Simulation summary

We ran r²SCAN on Co7Pt [Fm-3m] (+1% biaxial strain in the (001) plane) and found that its total magnetic moment per atom is 1.7 μB per atom.
When O3-cobalt(IV) oxide is calculated with LDA, the total magnetic moment per atom is 0.2 μB per atom.
We ran r²SCAN on Co3Ni4 [C2/m] and found that its total magnetic moment per atom is 1.2 μB per atom.
When KGdTe2 [R-3m] is calculated with PBEsol+SOC, the total magnetic moment per atom is 1.7 μB per atom.
When Co5Ir2Ag3 [P3m1] is calculated with GGA-PBEsol, the total magnetic moment per atom is 0.8 μB per atom.
When CrAu3 [Pm-3m] (+1% biaxial strain in the (001) plane) is calculated with r²SCAN, the total magnetic moment per atom is 1.2 μB per atom.
When CrTaTi4Si4 [P3m1] is calculated with GAM, the total magnetic moment per atom is 0.3 μB per atom.
We ran HSE on InRh2Pu2 [P4/mbm] and found that its total magnetic moment per atom is 2.0 μB per atom.
When TaRuPb2O6 [P4/mmm] (under biaxial strain of +2% in the (110) plane) is calculated with HSE12s, the total magnetic moment per atom is 0.1 μB per atom.
When HgZnRu2Sc8 [I4/mmm] is calculated with r²SCAN, the total magnetic moment per atom is 0.2 μB per atom.
We ran LDA on Pt4RhFe [Amm2] and found that its total magnetic moment per atom is 0.8 μB per atom.
When Mn3Pt [Pm-3n] is calculated with LDA, the total magnetic moment per atom is 2.1 μB per atom.
We ran r²SCAN on PbCuF6 [R-3] and found that its total magnetic moment per atom is 0.1 μB per atom.
When AlCu6Ti5 [Immm] (under biaxial strain of +0.8% in the (010) plane) is calculated with r²SCAN, the total magnetic moment per atom is 0.4 μB per atom.
We ran r²SCAN on Hg3Mn3Se2Te4 [P3m1] and found that its total magnetic moment per atom is 1.2 μB per atom.
We ran GGA-PBEsol on SnAgEr [P-62m] and found that its total magnetic moment per atom is 0.9 μB per atom.